{"formula": "Co8Ga7Ni", "sg": "Fd-3m", "case": "widely separated impurity pair", "xc": "r²SCAN", "d_min(Ni–Ni) [Å]": 4.919}
{"formula": "Mg10NiRh7Bi2", "sg": "I4/mmm", "case": "widely separated impurity pair", "xc": "r²SCAN", "d_min(Ni–Ni) [Å]": 5.395}
{"formula": "Sc2Co7NiAl2", "sg": "Cmm2", "case": "pair in the close arrangement", "xc": "r²SCAN", "d_min(Ni–Ni) [Å]": 2.403}